Simulation summary

DFT (LDA) gives LaCo2 [Fd-3m] (spins ferromagnetic) (remark: doubtful) a net magnetic moment μ of 0.00 Bohr magnetons per atom.

vdW-DF gives Lu2NiIrAl4 [No. 38] ((010) plane strained biaxially by +3%) a DOS within ~0.2 eV of E_F of 0.504 states/eV per atom.

r2SCAN+D3(BJ) predicts that C18H10Br2N2O4 [P21/c] (at 0.5 GPa) (remark: doubtful: the cell's symmetry or starting geometry may have kept it from a lower structure) has a lowest ω_opt(Γ) (< 0 if imaginary) of 29.91 cm⁻¹.

DFT-PBEsol gives Ga2ScB2N5 [No. 160] an atomic volume of 9.6 Å^3/atom.